DFT results

Calculations on D022 NbPd$_3$ (I4/mmm) (cell parameters taken from NbAl$_3$) with PBE yield a mean nearest-neighbour (NN) spacing of 2.722 Å and an average distance from the Pd site to its 12 nearest neighbors of 2.835 Å.

Calculations on CoRu$_2$ (P-3m1) (cell parameters taken from CoAl$_2$) with PBEsol yield a mean nearest-neighbour (NN) spacing of 2.550 Å and an average distance from the Ru site to its 3 nearest neighbors of 2.550 Å.

Calculations on a free-standing 2D crystal of TiPtS$_2$Se$_2$ (cell parameters taken from SnPtS$_2$Se$_2$) with r2SCAN yield a mean nearest-neighbour (NN) spacing of 2.443 Å, a separation of the outermost nuclei along the surface normal of 2.782 Å and an average distance from the Ti site to its 6 nearest neighbors of 2.551 Å.

With r2SCAN, we obtain for ordered Hf$_{0.25}$Zr$_{0.5}$Ti$_{0.25}$O$_2$ (I-4) ((001) in-plane biaxial strain of +3%, no out-of-plane cell relaxation) a mean nearest-neighbour (NN) spacing of 2.001 Å, a minimum first-shell coordination distance d$_{min}$ of O of 1.874 Å and a first-shell O bond distance (max.) of 2.245 Å.

With PBEsol, we obtain for SiO2 (C2) (+2.4% shear strain between [100] and [010]) a mean nearest-neighbour (NN) spacing of 1.622 Å, a minimum first-shell coordination distance d$_{min}$ of O of 1.611 Å and a first-shell O bond distance (max.) of 1.645 Å.

With PBEsol, we obtain for KLaHf$_2$O$_6$ (I-42m) (+3% [001] uniaxial strain, lateral dimensions fixed) a mean nearest-neighbour (NN) spacing of 2.204 Å, a minimum first-shell coordination distance d$_{min}$ of K of 2.818 Å and a first-shell K bond distance (max.) of 3.561 Å.

With r2SCAN, we obtain for ThZn$_2$ (P6/mmm) (shear strain of +3.6% between the [1-100] and [11-20] directions) a mean nearest-neighbour (NN) spacing of 2.754 Å, a minimum first-shell coordination distance d$_{min}$ of Th of 3.153 Å and a first-shell Th bond distance (max.) of 3.650 Å.

Calculations on ordered Ga$_{1.5}$Al$_{0.5}$O$_3$ (R3) (+1.5% [0001] uniaxial strain, lateral dimensions fixed) with PBEsol yield a mean nearest-neighbour (NN) spacing of 1.916 Å, a minimum first-shell coordination distance d$_{min}$ of O of 1.891 Å and a first-shell O bond distance (max.) of 2.111 Å.